| Formula | Symmetry | Case | Method | Remark | Result |
|---|---|---|---|---|---|
| wurtzite AlN doped with Be on 6.25% of cation sites and charge-compensated by vacancies on 2.08% of the N sites | - | unstressed, one Al₄₅Be₃N₄₇ SQS, uniform polarity inversion across the flat-layer hexagonal state | HSE06 on r2SCAN+rVV10 geometries | not checked against measurements | switching barrier Eb 185.8 meV per formula unit |
| c-C(CH₂CH₂)CHCHCHCH/Ru(10-11) | - | - | r2SCAN+rVV10//rev-vdW-DF2 | the same calculation in rev-vdW-DF2 missed its lab check | reaction energy of formation from gaseous CH₄ and gaseous H₂ 5.20 eV |
| α-cristobalite SiO2(101) with 4.9 single silanols per nm² | - | reaction O-H* + PO(OMe)3 → O-PO(OMe)2* + MeOH (first ligand exchange), 1.63 nm² cell | transition-state theory on r2SCAN+rVV10 | this method missed its lab check on barriers | log10 k (s⁻¹) for barrier crossing from the adsorbed state, 400 °C -2.3 |
| gaseous CoF2(NH2) | - | name: amidodifluorocobalt | ωB97M-V//ωB97X-D3(BJ) | a structure keeps a stray imaginary mode | E(anion//anion) − E(anion//neutral) -0.38 eV |
| vacuum-separated ZrO₂ (210) slab containing 7 cation planes and constructed from the antipolar orthorhombic structure (space group Pbca) | - | Miller indices referred to a 10.1 × 5.3 × 5.1 Å cell, clean surface | one-shot HSE06 on r2SCAN+rVV10 orbitals and geometries | not checked against measurements; the k-mesh can miss a band edge | electron affinity from the bulk band edge for the surface with the higher vacuum level 1.56 eV; electron affinity from the bulk CBM at the surface with the lower vacuum level 1.43 eV |
| pair of neutral Tc and Pd atoms in vacuum | - | lowest-lying state found, central collision (b = 0), energy in the centre-of-mass frame | scalar-relativistic LDA | not checked against measurements | r_min(E = 1000 eV) 0.689 Å; r_min(E = 3000 eV) 0.4903 Å |
| SiBr₄ + HCOOH → SiBr₃OCHO + HBr (gas-phase protonolysis) | - | - | ωB97X-D3(BJ) | - | S(products) − S(reactants) at 298 K and 1 bar -4.6 J/(mol K); ΔZPVE from reactants to products -11.6 kJ mol⁻¹ |
| the reaction Rh(CO)* → Rh* + CO* on Rh(211) | - | - | harmonic transition-state theory on RPBE//rev-vdW-DF2 | - | log10 of the rate constant of the forward reaction in s⁻¹ at 200 °C 11.2; log10 of the rate constant of the forward reaction in s⁻¹ at 300 °C 11.5; log10 of the rate constant of the forward reaction in s⁻¹ at 400 °C 11.7; base-10 logarithm of the per-site reverse rate constant in s⁻¹ at 300 °C and unit coverages 10.9 |
| Mg₂Rh | I4/mmm | - | DFT (PBEsol) | not checked against measurements | squared Drude plasma frequency (ħω_p)² along a 25.0 eV²; (ħω_p,c)² 38.5 eV² |
| gaseous CF2Cl | - | name: chlorodifluoromethyl radical | B2GP-PLYP-D3(BJ)//ωB97X-D3(BJ) | - | adiabatic ionisation energy 8.50 eV; EA_ad 1.94 eV |
| SiHI3 adsorbed on Si-terminated C49-TiSi2(021) (axes a < c < b) | - | - | rev-vdW-DF2 | - | shortest I-Si distance (adsorbate I, surface Si) 2.95 Å; shortest I-Ti distance (adsorbate I, surface Ti) 2.97 Å; maximum I-Si bond length within the adsorbate 2.63 Å; internal Si-H bond length of the adsorbate 1.50 Å |
| CH₂CHCH₂ on the mixed cobalt/silicon-terminated CoSi (100) surface | - | - | rev-vdW-DF2 | - | shortest C-Si distance (adsorbate C, surface Si) 1.93 Å; shortest C-Co distance (adsorbate C, surface Co) 2.08 Å; maximum C-H bond length within the adsorbate 1.10 Å; longest C–C bond in the adsorbed species 1.51 Å |
| V_O + N near the interface of a-HfO₂ on a-In₃GaZn₂O₈ | - | d_int = 0.1 Å (in a-HfO₂, from interface #1) | HISS | one site in one model; a lower structure may be missing; includes a wider rearrangement of the stack; not checked against measurements | detachment energy of nitrogen as a free atom when the Fermi level lies at the valence band edge of amorphous In₃GaZn₂O₈ 5.67 eV; nitrogen binding energy (positive when bound, relative to the free atom) for a midgap Fermi level in amorphous In₃GaZn₂O₈ 2.49 eV |
| TiN(100) (clean surface) | - | intact adsorbed HfF4, adsorption density 0.86 nm⁻² | r2SCAN on r2SCAN+rVV10 geometries | - | work function (WF) of the surface with the adsorbed species 2.96 eV |
| Mg⁺ production in the gas phase through e⁻ + MgO → Mg⁺ + O + 2e⁻ | - | - | CCSD(T)//ωB97X-D3(BJ) | not checked against measurements | thermodynamic threshold energy at 0 K 9.82 eV |
| gas-phase reaction Ti(C5Me5)(OiPr)3 → Ti(C5Me5)(OH)(OiPr)2 + propene | - | - | ωB97M(2)//PBE0-D3(BJ) | not checked against measurements | Δ‡H at 298 K (one step) 247.3 kJ mol⁻¹ |
| a-InGaZnO (In:Ga:Zn = 1:1:4) | - | Zn atom (bonded to 4 O; 3.57 Å from the defect) at interstitial H (charge +1; as a hydroxyl; nearest metals Zn at 2.3 Å, Zn at 2.5 Å, Zn at 2.5 Å, In at 2.6 Å and Ga at 2.7 Å) | r2SCAN meta-GGA | not checked against measurements; a learned potential made the glass; without the cell's charged background, about 0.2 eV higher per unit of positive charge; with the core hole its sign may differ | initial-state Zn 1s core-level binding energy shift relative to the Zn average in the defect-free film -0.04 eV; initial-state chemical shift of the Zn 1s XPS binding energy from the same atom's defect-free value 0.04 eV |
| amorphous InGaZnO4 | - | Ga atom (bonded to 4 O; 3.79 Å from the defect) at an O vacancy holding one H (charge -1; as H on metal; the missing O was bonded to 1 In, 1 Ga and 1 Zn; nearest metals Ga at 1.4 Å, In at 1.7 Å, Zn at 2.2 Å, Zn at 3.3 Å and In at 3.5 Å) | HSE06 on r2SCAN geometries | such values missed their lab check; a learned potential made the glass; metals trap two of the electrons, and in HSE06 such forms are almost never as stable as charge +1 | nuclear quadrupole coupling constant C_Q of ⁷¹Ga -9.7 MHz |
| zincite (ZnO) | - | Sn atom occupying a Zn lattice site adjacent to a Zn monovacancy, charge +2, spin 1, about Cs symmetry, nucleus: O with 4 Zn at 1.95 to 1.99 Å, 3.02 Å from the atom with the most spin, mean of 2 alike | DD-PBE0 on HSE06 geometries | - | ¹⁷O isotropic hyperfine coupling constant -1.92 MHz; anisotropic ¹⁷O hyperfine coupling constant b (A∥ = a + 2b) -3.06 MHz; ¹⁷O quadrupolar coupling constant CQ -0.64 MHz; local spin population from Voronoi analysis 0.033 electrons |
| an extra Ni atom in organosilicate glass (SiCOH) with two methyl groups to three Si | - | charge 0, mean over cells' lowest sites | PBEsol on r2SCAN geometries | not checked against measurements; the glass is a bond-switching model | insertion energy relative to bulk Ni 2.84 eV; solution energy relative to a free Ni atom -2.62 eV |
| polar orthorhombic (Pca21) Hf0.5Zr0.5O2 with Ga on 12.5% of the cation sites and compensating vacancies on 3.12% of the O sites | - | (001) film at +2% biaxial strain, one quasi-random Hf14Zr14Ga4O62 cell | DFT-LDA | not checked against measurements; the polar phase is strongly distorted | unit-cell edge length a 5.296 Å; b-axis lattice parameter 5.074 Å; lattice constant c 4.951 Å |
| amorphous indium-zinc oxide (2:1 In:Zn) | - | In atom (bonded to 5 O; to 4 O without the defect; 2.59 Å from the defect) at interstitial H (charge +1; as a hydroxyl; nearest metals In at 2.6 Å, Zn at 2.6 Å, In at 2.7 Å, In at 3.1 Å and In at 3.2 Å) | r2SCAN meta-GGA | not checked against measurements; a learned potential made the glass; includes a lasting rearrangement of the glass; without the cell's charged background, about 0.2 eV higher per unit of positive charge; with the core hole its sign may differ | initial-state In 1s core-level binding energy shift relative to the In average in the defect-free film 0.34 eV; initial-state chemical shift of the In 1s XPS binding energy from the same atom's defect-free value 0.10 eV |
| BH₂OC(CF₃)(CHC(CF₃)(O))* → BHOC(CF₃)(CHC(CF₃)(O))* + H* on Cu(111) | - | - | harmonic transition-state theory on RPBE//rev-vdW-DF2 | - | base-10 logarithm of the per-site reverse rate constant in s⁻¹ at 300 °C and unit coverages 10.5; log10 of the fraction of gas-phase collisions with the surface that lead to reaction at 300 °C -22.9 |
| amorphous gallium-zinc oxide (1:2 Ga:Zn) | - | Zn atom (with a share of the trapped electrons; neighbours O at 1.94, 1.98 and 2.00 Å; nearest metal Zn at 2.50 Å; 1.76 Å from the defect) at an O vacancy holding one H (charge -1; as H on metal; the missing O was bonded to 4 Zn; nearest metals Zn at 1.6 Å, Zn at 1.8 Å, Zn at 1.9 Å, Zn at 2.1 Å and Zn at 2.9 Å) | r2SCAN meta-GGA | not checked against measurements; a learned potential made the glass; it may ionize in a larger cell; metals trap two of the electrons, and in HSE06 such forms are almost never as stable as charge +1; without the cell's charged background, about 0.2 eV higher per unit of positive charge; with the core hole its sign may differ | initial-state Zn 1s core-level binding energy shift relative to the Zn average in the defect-free film 0.32 eV; initial-state chemical shift of the Zn 1s XPS binding energy from the same atom's defect-free value 0.78 eV |